Simulation summary

Compound, Space group, System, Method, Cell volume per atom [Å^3/atom]
eta-Ti3N2, R-3m, at 15 GPa, LDA, 10